Simulation summary

Compound & Space group & System & Method & Remark & Result & measured \\
\hline
pyrochlore Mn₂In₂O₇ & - & transition: Curie & r2SCAN+U fit to orders, Monte Carlo & - & Curie point from a fit to magnetic orderings 132 K & Curie temperature = 120 K (pyrochlore) \\
Ta3BeB3 & Imm2 & - & r2SCAN meta-GGA & - & shear modulus of elasticity 230 GPa; E 542 GPa & - \\
MnZnGe & No. 129 & - & r2SCAN meta-GGA & - & volume per atom 16 Å3/atom & - \\
Si₃Te₂Se & No. 164 & - & r2SCAN+rVV10 & - & volume per atom 23 Å3/atom & - \\
YCl3 & C2/m & - & diffusion Monte Carlo on cohesion (with LDA's fixed nodes) & - & E_coh (DMC) 4.75 eV per atom & cohesive energy = 4.64 eV per atom (heats of formation) \\
Ti₂ZnN MAX phase & - & double counting: following, bands: r2scan, kelvin: 600 & r2SCAN+DMFT at 600 K, paramagnetic & - & paramagnetic DMFT band gap 0.0 eV; m*/m_band (DMFT) 1.14; Sommerfeld coefficient γ per formula unit from DMFT 4.4 mJ/(mol K²); long-time local moment from DMFT 0.06 μ_B; DMFT instantaneous local magnetic moment 1.543 μ_B & - \\
Pb₈Te & No. 139 & - & r2SCAN meta-GGA & - & E_form 0.0 eV per atom & - \\
CaCrF₆ & No. 148 & - & r2SCAN+U & the magnetic order is undecided & highest magnetic moment on any atom 1.64 μ_B; magnetisation μ0M 0.20 T; energy by which FM order is favored over the best competing order 0.0 meV per magnetic atom & - \\
Mn₂CoIn & No. 44 & (010) surface & r2SCAN meta-GGA & - & surface energy γ 1.4 J/m² & - \\
BaSrAl₄O₈ & No. 44 & - & HSE06 hybrid DFT & - & computed lowest direct bandgap 6.44 eV & - \\
Sr₃ZnNb₂O₉ & No. 164 & - & r2SCAN meta-GGA & - & mass density 5.63 g cm⁻³; formation energy ΔEcp relative to the most competing phases -6 meV per atom; cohesive energy of the solid 6.02 eV per atom & density = 5.667 g/cm³ (1:2 ordered hexagonal perovskite, theoretical density from lattice parameters) \\
half-Heusler YPdSb & - & - & r2SCAN meta-GGA & - & bulk modulus B 96 GPa & - \\
Hf₅MnRu₄ & No. 123 & - & r2SCAN meta-GGA & - & E_form -0.7 eV per atom & - \\
sodalite-type Ca₄Al₆O₁₂S & No. 217 & - & r2SCAN meta-GGA & - & shear modulus of elasticity 31 GPa; E 85 GPa & - \\
Sr₂AuIn₅ & No. 63 & (112) surface & r2SCAN meta-GGA & - & surface energy γ 0.6 J/m² & - \\
MgAl & No. 141 & - & r2SCAN meta-GGA & - & computed VBM–CBM gap 0.0 eV & MgAl (phase not stated): band gap = 0 eV (metallic, no gap) \\
CuMg2O3 & Immm & - & r2SCAN+U & - & highest magnetic moment on any atom 0.68 μ_B; magnetisation μ0M 0.00 T; energy by which FM order is favored over the best competing order -113 meV per magnetic atom & - \\
Ti2CN & R-3m & - & r2SCAN meta-GGA & - & volume per atom 10 Å3/atom & - \\
NdNi₂Bi₂ & No. 129 & - & r2SCAN meta-GGA & - & volume per atom 22 Å3/atom & - \\
NiAs-type TiS & - & - & DFT (PBEsol) & - & shear modulus of elasticity 100 GPa; E 247 GPa & - \\
Fe₃NiN & No. 221 & - & r2SCAN meta-GGA & - & E_form -0.1 eV per atom & - \\
K₂HfO₃ & No. 193 & - & r2SCAN meta-GGA & - & total magnetic moment per atom 0.0 μ_B/atom & - \\
CuAlOSe & P4/nmm & - & r2SCAN meta-GGA & - & total magnetic moment per atom 0.0 μ_B/atom & - \\
CdSbAs & No. 5 & (010) surface & r2SCAN+rVV10 & - & surface energy γ 0.6 J/m² & - \\